{"compound": "Ac2GaN3", "space_group": "C2/c", "system": "(010) surface, against: GaN", "method": "band alignment in DD-RSH-CAM (as a correction to r²SCAN+rVV10)", "remark": "about 1.3 eV more on a face of like energy", "DD-RSH-CAM barrier height Φh for holes coming from GaN [eV]": -4.07, "minimum carrier injection barrier from GaN (DD-RSH-CAM) [eV]": -4.07}